Computed values

AcGa(PO4)2 (P-3) was studied in r²SCAN, where its formation enthalpy equals -2.81 eV per atom.
Within r2SCAN+rVV10, Ca2MgSb2 (Cmc21, #36) is found to have a formation enthalpy of -1.06 eV per atom.